{"compound": "hexagonal LaH3O3 (0001) surface", "system": "5.7 Å thick layer", "method": "r2SCAN+D3(BJ)+SOC", "E_vac − E_CBM [eV]": 1.05}
{"compound": "SrV3O8", "space_group": "C2/m", "system": "(110) surface, 4.7 Å film", "method": "SOGGA", "E_vac − E_CBM [eV]": 5.30}